Computed values

According to DFT-r2SCAN, FeRhNi<sub>2</sub> in I4/mmm has a lattice constant a of 3.599 Å and a lattice constant c of 7.331 Å. According to DFT-PBEsol, Pt<sub>4</sub>Ag<sub>2</sub>Se<sub>5</sub>S in Cm has a transverse speed of sound in a polycrystal of 1.507 km/s and an elastic Debye temperature of 187.0 K.